{"compound": "amorphous mixed oxide of indium, gallium and zinc in the atomic proportions 3:1:2", "system": "O atom (bonded to 3 In and 1 Zn; 3.80 Å from the defect) at interstitial H (charge -1; as H on metal; nearest metals Zn at 1.8 Å, In at 1.9 Å, In at 2.8 Å, Zn at 3.1 Å and Ga at 3.3 Å)", "method": "DFT (r2SCAN)", "remark": "not checked against measurements; a learned potential made the glass; usually not the lowest form at this charge; without the cell's charged background, about 0.2 eV higher per unit of positive charge; with the core hole its sign may differ", "initial-state O 1s binding energy relative to the average for oxygen in the defect-free film [eV]": 0.20, "defect-induced initial-state shift in the O 1s binding energy of the same atom [eV]": -0.05}
{"compound": "amorphous In-Ga-Zn oxide (In:Ga:Zn = 2:1:2)", "system": "O atom (bonded to 2 In and 1 Ga; 3.44 Å from the defect) at an O vacancy holding one H (charge -1; as H on metal; the missing O was bonded to 3 In; nearest metals In at 2.1 Å, In at 2.1 Å, In at 2.2 Å, Ga at 3.3 Å and In at 3.3 Å)", "method": "DFT (r2SCAN)", "remark": "not checked against measurements; a learned potential made the glass; metals trap two of the electrons, and in HSE06 such forms are almost never as stable as charge +1; without the cell's charged background, about 0.2 eV higher per unit of positive charge; with the core hole its sign may differ", "initial-state O 1s binding energy relative to the average for oxygen in the defect-free film [eV]": -0.11, "defect-induced initial-state shift in the O 1s binding energy of the same atom [eV]": -0.01}
{"compound": "am-InGaZnO4", "system": "O atom (bonded to 1 In, 1 Ga and 1 Zn; to 1 In, 2 Ga and 1 Zn without the defect; 2.34 Å from the defect) at an O vacancy (charge +2; the missing O was bonded to 1 In, 1 Ga and 1 Zn; nearest metals In at 2.2 Å, Ga at 2.4 Å, Zn at 2.7 Å, Zn at 2.8 Å and In at 3.2 Å)", "method": "DFT (r2SCAN)", "remark": "not checked against measurements; a learned potential made the glass; without the cell's charged background, about 0.2 eV higher per unit of positive charge; with the core hole its sign may differ", "initial-state O 1s binding energy relative to the average for oxygen in the defect-free film [eV]": 0.17, "defect-induced initial-state shift in the O 1s binding energy of the same atom [eV]": 0.29}
{"compound": "amorphous Ga-Zn-O with Ga:Zn = 1:1", "system": "O atom (bonded to 1 Ga and 2 Zn; 2.41 Å from the defect) at interstitial H (charge -1; as a hydroxyl; nearest metals Zn at 2.3 Å, Ga at 2.3 Å, Ga at 2.5 Å, Ga at 3.2 Å and Zn at 3.3 Å)", "method": "DFT (r2SCAN)", "remark": "not checked against measurements; a learned potential made the glass; it may ionize in a larger cell; metals trap two of the electrons, and in HSE06 such forms are almost never as stable as charge +1; includes a lasting rearrangement of the glass; without the cell's charged background, about 0.2 eV higher per unit of positive charge; with the core hole its sign may differ", "initial-state O 1s binding energy relative to the average for oxygen in the defect-free film [eV]": -0.84, "defect-induced initial-state shift in the O 1s binding energy of the same atom [eV]": 0.19}